Computed values

W2Mo2S3Te5 (Pm) by rev-vdW-DF2 (remark: doubtful: the gap is so narrow that the bands may be inverted) -> mh* (harmonic average over directions) 0.760 mₑ
Rb3Y2P3 (R-3m, #166) by revPBE -> density of electronic states g(E) within roughly 0.2 eV on either side of the Fermi level 0.504 states/eV per atom
HfZrO4 (Pc, #7), uniaxial strain ∥ [001]: +1% by PET-MAD-S 1.6 (machine-learned potential) -> mean atomic volume 11.3 Å^3/atom
LuCuNCl (P3m1, #156) by revPBE -> calculated E_gap 1.54 eV
MgZn7O8 (Pm) by HSE06+D4 -> calculated E_gap 2.67 eV
GaY2N3 (P3m1, #156) by DFT (LDA) -> mh* (harmonic average over directions) 2.261 mₑ
BeGeAs2 (R3m, #160) by PET-MAD-S 1.6 (machine-learned potential) -> mean atomic volume 20.0 Å^3/atom
rock-salt ScS, (110) biaxial strain, ε = -1.5% by DFT-r2SCAN -> frequency of the lowest Γ-point optical mode (negative values denote imaginary frequencies) 315.8 cm⁻¹
YIn2N3 (P-3m1) by DFT (LDA) (remark: doubtful) -> mh* (harmonic average over directions) 0.637 mₑ
SiWO5 (I4mm) by DFT-PBE (remark: doubtful) -> mh* (harmonic average over directions) 1.436 mₑ
YP2 (P6/mmm, #191) by rSCAN -> density of electronic states g(E) within roughly 0.2 eV on either side of the Fermi level 0.364 states/eV per atom, Fermi velocity averaged over the Fermi surface 10.26 10⁵ m/s
W2MoSi6 (Fmmm, #69), uniaxial strain ∥ [010]: +0.8% by DFT (LDA) -> calculated E_gap 0.00 eV